Computed values

compound, space group, case, functional, remark, result
amorphous form of InGaZnO4, -, "O atom (of a hydroxyl; neighbours Ga at 1.86 Å (which has 4 O), Ga at 1.91 Å (4 O); H at 1.046 Å; 1.05 Å from the defect) at an O vacancy holding two H (charge +2; as one H on metal and a hydroxyl; the missing O was bonded to 1 In, 1 Ga and 1 Zn; nearest metals Zn at 1.9 Å, Ga at 2.0 Å, In at 2.5 Å, Ga at 2.7 Å and Ga at 3.1 Å)", r2SCAN, "not checked against measurements; a learned potential made the glass; without the cell's charged background, about 0.2 eV higher per unit of positive charge; with the core hole its sign may differ", initial-state O 1s core-level binding energy shift relative to the O average in the defect-free film 1.31 eV; initial-state chemical shift of the O 1s XPS binding energy from the same atom's defect-free value 1.03 eV
amorphous Al2O3 film on amorphous SiO2, -, Si atom (bonded to 4 O at 1.56 to 1.79 Å; 2.8 Å from the defect's centre; 0.4 Å into the amorphous Al2O3 from the interface) at an O vacancy (charge +2; 0.6 Å into the amorphous Al2O3 from the interface) in a stack, HSE06 ΔSCF, atoms' shifts narrowly missed their lab check; one small model of the interface; the frozen core made Si's shifts 12% too large in test molecules; includes this model's interface dipole, silicon 2p binding energy minus its average over the interior of the amorphous SiO2 lacking the defect 1.38 eV
a-Ta2O5 slab with 4.7 surface OH per nm², -, "inhibitor layer of trimethoxy(propyl)silane (bound by Si(nPr)(OMe)3 + H* → SiC5H13O2* + CH4O), cell footprint 1.27 nm²", ωB97M-V//r²SCAN+rVV10, r2SCAN+rVV10 missed its lab check on layers' densities and losses; one patch of a glass that a learned potential made; the slab has a lower form, stepwise reaction energy per added molecule for a coverage increase from 0 to 0.8 molecules/nm² -1.37 eV; stepwise reaction energy per added molecule for a coverage increase from 0.8 to 1.6 molecules/nm² -1.09 eV; stepwise reaction energy per added molecule for a coverage increase from 1.6 to 2.4 molecules/nm² -0.78 eV
amorphous HfO2 with 6.7 OH per nm², -, "MoO2Cl2 adsorbed on a full inhibitor layer of trimethoxy(propyl)silane (bound by Si(nPr)(OMe)3 + H* → SiC5H13O2* + CH4O; 2.5 per nm²), 1.19 nm² cell, gas at 10 Pa", transition-state theory on optB88-vdW//r²SCAN+rVV10, not checked against measurements; one patch of a glass that a learned potential made; with estimated vibrations, "log10 of the equilibrium fractional coverage of the molecular (non-dissociated) precursor state at 400 °C, ignoring its reactions -9.5"
Ti substituting for Si at the coincidence interface of C54 TiSi2(001) with two sheets of graphene, -, "substituting for Si 0.8 Å from the interface plane, one antisite atom per 0.59 nm², matched at 1:4 surface cells, rotated by 0.1°, graphene strained by -2.8% and -3.4%, with a the shortest axis and c the longest", r²SCAN+rVV10, "not checked against measurements; an idealized interface, with no sites tried inside the graphene", segregation energy relative to a substitutional site in bulk TiSi2 (negative = favorable segregation) -1.24 eV
alpha-alumina, -, "defect pair of H at an interstitial site and an O self-interstitial, charge 0, spin 1/2, about C1 symmetry, nucleus: Al with 6 O at 1.80 to 2.24 Å, 1.8 Å from the atom with the most spin", r²SCAN on HSE06 geometries, this charge is never the stable one; the isotropic part lacks core polarization, ²⁷Al isotropic hyperfine coupling constant -13.6 MHz; ²⁷Al anisotropic hyperfine constant b (A∥ = a + 2b) 1.11 MHz
step H2* + F* → HF* + H* on the (211) facet of Ir, -, -, harmonic transition-state theory on optB88-vdW//rev-vdW-DF2, "the same calculation in rev-vdW-DF2 missed its lab check on barriers; the program warned about an electronic state; the path may rise further; only an estimate, as no saddle converged", "lg(k_f/s⁻¹) at 200 °C, site-normalised, unit coverages 9.5; lg(k_f/s⁻¹) at 300 °C, site-normalised, unit coverages 9.7; lg(k_f/s⁻¹) at 400 °C, site-normalised, unit coverages 9.9; 300 °C reverse rate constant per site at unit coverages, log10(k/s⁻¹) 7.5"
zinc-blende silicon carbide, -, "substitutional Hf on the Si site, neutral point defects, number density 1·10²⁰ cm⁻³", r²SCAN + T-matrix and Boltzmann transport, this method missed its lab check, "LTC at 300 K with the defect modelled solely by its mass difference ΔM 180 W/m-K; κ_L (300 K, defect IFC perturbation only) 297 W/m-K"
an interstitial O2 molecule in amorphous In-Ga-Zn oxide (In:Ga:Zn = 2:1:2), -, "charge 0, as a triplet O2 molecule, with O bonded to no metal, and O bonded to Zn at 2.32 Å", r2SCAN, a learned potential made the glass, d(O–O) 1.218 angstrom; highest harmonic wavenumber of the defect with the host atoms frozen 1464 cm^-1; mean Bader charge on those oxygen atoms -0.11 e
wz-AlN:In (25 at.% of cations) with In in unbroken [0001] columns, -, "relaxed lattice, Al36In12N48 simulation cell", LDA, the same calculation in r2SCAN+rVV10 missed its lab check, optical dielectric constant normal to the c-axis 5.11; ε_∞ parallel to c 5.33
gaseous NO2, -, name: nitrogen dioxide, ωB97M-V//ωB97X-D3(BJ), -, O(2p) character of the attached electron's orbital at the anion's equilibrium geometry 62 %; N(2p) character of the attached electron's orbital at the anion's equilibrium geometry 20 %; N(2s) character of the attached electron's orbital at the anion's equilibrium geometry 12 %; fraction of the relaxed anion's excess-electron orbital outside the occupied free-atom shells 6 %; RMS orbital radius of the additional electron in the relaxed negative ion 1.4 angstrom
gas-phase reaction MoF3Cl2 → MoF2Cl2 + F, -, -, a collision-limit estimate on ωB97M(2)//PBE0-D3(BJ), not checked against measurements, upper bound on log10(k∞/s⁻¹) at 200 °C -22.7; upper bound on log10(k∞/s⁻¹) at 300 °C -15.7; upper bound on log10(k∞/s⁻¹) at 400 °C -10.8
electron-impact dissociative attachment of HOF gas forming OF and H⁻, -, -, CCSD(T)//ωB97X-D3(BJ), not checked against measurements, thermodynamic threshold (T = 0 K) 3.50 eV
α-cristobalite SiO2(101) with 4.9 single silanols per nm², -, "Hf atom (in C8H14HfNO; bonded to O, N and 5 C, and to O of the surface) of the adsorbed product of the step O-Hf(C5H5)(NMe2)2* + MeOH → O-Hf(C5H5)(NMe2)(OMe)* + HNMe2 (earlier: HfCp(NMe2)3 binds at O-H and loses NMe2 as HNMe2), coverage 0.61 per nm²", HSE06 ΔSCF on r²SCAN+rVV10 geometries, not checked against measurements; the product may have lower forms; less sure for a transition metal in a compound, Hf 4f7/2 core-electron binding energy shift (ΔCEBE) from Hf attached to 3 N and 5 C in gaseous (C5H5)Hf[N(CH3)2]3 1.12 eV
MoO(NH)(OH)Cl adsorbed on Mo/N-terminated β-Mo2N(001), -, -, rev-vdW-DF2, -, net Bader charge of the adsorbate -1.44 e; ΔΦ_ads at an area of 1.08 nm² per adsorbate 0.08 eV; upper end of the adsorbate's harmonic vibrational spectrum 3620 cm^-1
MoCl5 adsorbed on the Mo(110) surface precovered with 14.3 × 10^14 Zn atoms/cm², -, 1.12 nm² of surface per periodic cell, r²SCAN+rVV10//rev-vdW-DF2, the same calculation in rev-vdW-DF2 missed its lab check on clean surfaces, E_ad (negative = bound) -3.85 eV
Si(001)-(2×1):H surface (termination intact outside the sites involved), -, "band of the rock of SiH3 bonded to Ge (2 modes per cell) at the reacting site after the step SiH3CH3(g) → SiH3* + CH3* (at neighbouring atoms of two dimers in one row (bare Ge and bare Ge)), cell covering 2.4 square nanometres", rev-vdW-DF2, the product may have lower forms, intensity-weighted harmonic frequency ΣI_iω_i/ΣI_i 489 cm^-1
"tetragonal (P42/nmc) HfO2 with Al on 12.5% of the cation sites and compensating vacancies on 3.12% of the O sites, with the dopants clustered on neighbouring sites", -, "relaxed lattice, Hf28Al4O62 simulation cell", r²SCAN+rVV10, "the tetragonal cell is distorted, and is tetragonal only on average", volume per cation site 32.78 Å^3
"P42/nmc-phase Hf0.5Zr0.5O2 with 3.12% Al and 3.12% Y cation substitution, compensated by vacancies on 1.56% of the O sites", -, "zero external stress, random alloy modelled by one Hf15Zr15AlYO63 SQS", r²SCAN+rVV10, this method missed its lab check, energy above the polar orthorhombic phase (Pca2_1) 12.6 meV per formula unit
bare TiN(100) surface, -, "reaction [C5H7O2]* + WCl5 → Cl* + [C5H7O2]WCl4* at a full inhibitor layer of acetylacetone (enol) (bound by Hacac → C5H7O2* + ½ H2; 3.4 per nm²), cell footprint 1.78 nm²", rev-vdW-DF2//r²SCAN+rVV10, not checked against measurements; other bonds change too, E(adsorbed products) − E(separated reactants) -0.99 eV
RhSi, P213, Si on Rh's site, RPBE + dilute-defect thermodynamics, not checked against measurements; may not be converged with the cell's size, effective E_f of the defect in stoichiometric material at low T 3.05 eV
interstitial O in a non-crystalline In-Ga-Zn mixed oxide (In:Ga:Zn = 1:3:6 by moles of metal), -, "charge -1, with O bonded to Zn at 1.95 Å, Zn at 2.02 Å", r2SCAN, a learned potential made the glass, Bader charge of that O -0.89 e
pristine Cu(100), -, "ordered monolayer of the amine C18H39N (R-NH2 → RNH2*, R = octadecyl), 5.26 molecules/nm², 2 per cell", BEEF-vdW on rev-vdW-DF2 geometries, this kind of calculation missed its lab check; such changes were mostly too negative; not every molecule is bonded to the surface, ΔWF upon coating -2.10 eV
"initially bare Pt(110), after adsorbing 2.3 Cl per nm²", -, "removal of one surface atom as PtCl2(g), 0.87 nm² cell", rev-vdW-DF2//r²SCAN+rVV10, not checked against measurements; an upper bound; its electronic state is in doubt; r2SCAN+rVV10's magnetism here may be an artefact, "E_rem, lowest value among the sites found, any ligands sourced from the surface 5.04 eV"
"Ge(100)-(2×1), with one SH and one H on each dimer, and every SH on the same side of the row", -, "etch step (*Ge)2(*GeH)Ge(SH) + HF(g) + HF(g) → (*Ge)2(*GeH)GeF + HF(g) + H2S(g) (HF replacing SH, with a second HF as the proton's relay), at a site where one Ge atom starts bonded to S at 2.26, Ge at 2.45, Ge at 2.46, Ge at 2.50 Å, 1.28 nm² cell", transition-state theory on r²SCAN+rVV10, this method missed its lab check on barriers; the products lie above the transition state, "log10 of the surface reaction rate constant in s⁻¹ at 25 °C, from the adsorbed state -0.7; log10 of the surface reaction rate constant in s⁻¹ at 250 °C, from the adsorbed state 4.7; log10 of the surface reaction rate constant in s⁻¹ at 600 °C, from the adsorbed state 7.6"
zb-ZnO:Cd with Cd on 8.33% of cation sites, -, "zero external stress, random alloy modelled by one Zn44Cd4O48 SQS", HSE06 on r²SCAN+rVV10 geometries, not checked against measurements, total energy relative to the wurtzite structure 22.8 meV per formula unit
Al(Me-amd)I2 adsorbed on Al-terminated θ-CuAl2(001), -, "Me-amd: N,N'-dimethylacetamidinate", detailed balance with unit sticking on rev-vdW-DF2, this method missed its lab check on binding energies, lg(k_des/s⁻¹) at T = 200 °C -0.1; lg(k_des/s⁻¹) at T = 300 °C 3.7; lg(k_des/s⁻¹) at T = 400 °C 6.4
cubic boron arsenide, "F-43m, No. 216", "substitutional Y on the B site, charge state 0, off-center Y resembling a vacancy-interstitial pair, defect density 1e20 cm⁻³", r²SCAN + T-matrix and Boltzmann transport, this method missed its lab check, k_L (T = 200 K) 125 W/m-K; k_L (T = 400 K) 78.8 W/m-K; k_L (T = 600 K) 63.7 W/m-K
wurtzite gallium nitride, "P63mc, No. 186", "substitutional Si on the Ga site, 1E20 defects/cc, defect charge +1, free-carrier scattering off", HSE06 (partly with r²SCAN force constants) + T-matrix and Boltzmann transport, the same calculation in r2SCAN missed its lab check on dopants that give free carriers, mean rate of pure mass-difference scattering of phonons by defects at 1 THz 0.015 ns⁻¹; mean rate of pure mass-difference scattering of phonons by defects at 1.5 THz 0.075 ns⁻¹; mean rate of pure mass-difference scattering of phonons by defects at 2 THz 0.23 ns⁻¹; mean rate of pure mass-difference scattering of phonons by defects at 3 THz 1.2 ns⁻¹; mean rate of pure mass-difference scattering of phonons by defects at 4 THz 4.1 ns⁻¹; mean rate of pure mass-difference scattering of phonons by defects at 6 THz 32 ns⁻¹
amorphous phase of In-Ga-Zn-O with 5:1:6 cation stoichiometry, -, "O atom (bonded to 2 In and 1 Zn at 1.93 to 2.12 Å), pristine, quenched model 4", r2SCAN, such values missed their lab check; a learned potential made the glass, ¹⁷O quadrupolar coupling constant C_Q 4.95 MHz; asymmetry parameter of the nuclear quadrupole interaction 0.20
HF-mediated Si–N bond breaking with H3O⁺ participation in the Si(NH2)(OH)2-NHSiH3 cluster model of SiN_x in aqueous media, -, "explicit solvation by 3 extra waters, 1 molar etchant in preassociated form, associative channel", ωB97M-V/C-PCM//B3LYP-D4, this method missed its lab check, "Gibbs free energy of the reactant complex relative to the separated reactants at 25 °C -22.6 kJ/mol; Gibbs energy of activation Δ‡G for TS1 measured from the isolated reactants (formation of the Si-F bond, 25 °C) -17.8 kJ/mol; free energy of intermediate 1 (adduct) at 25 °C with respect to the separated reactants -58.0 kJ/mol; G_rel of the 2nd TS (H transfer, 25 °C, reference: reactants at infinite separation) -49.8 kJ/mol; Gibbs free energy of the second intermediate (adduct) relative to the separated reactants at 25 °C -86.2 kJ/mol; Gibbs energy ΔG of the post-reactive complex relative to the reactants at infinite separation (25 °C) -131.1 kJ/mol"
amorphous TiO2 with 4.1 OH per nm², -, "reaction Mo(NtBu)2(NMe2)2 → Mo(NtBu)2(NMe2)* + NMe2* (Mo(NtBu)2(NMe2)2 = bis(tert-butylimido)bis(dimethylamido)molybdenum), 1.46 nm² cell", HSE06-D3(BJ)//r²SCAN+rVV10, r2SCAN+rVV10 missed its lab check on barriers; a higher saddle may lie on the way; a lower path may exist; one patch of a glass that a learned potential made; the saddle covers only part of the step; the saddle may be that of another motion, reaction barrier from the adsorbed state 0.18 eV; E_TS − E(separated reactants) -1.64 eV